Simulation summary

r²SCAN predicts that BiNbO4 (P213) has a net magnetization of 0.00 Bohr magnetons per atom.

r²SCAN gives cubic CoCu7 (Fm-3m) a net magnetization of 0.00 Bohr magnetons per atom.